Calculated properties

Experiment gives unstrained Sb (amorphous) a band gap of 0.1 eV. rhombohedral Sb (R-3m) (-1.5% biaxial strain in the (10-10) plane) was studied in GGA-PBEsol, where its calculated band gap equals 0.00 eV.
Within LDA, AgAu2Sn (P-6m2, No. 187) is found to have an atomic volume of 20.6 A^3/atom.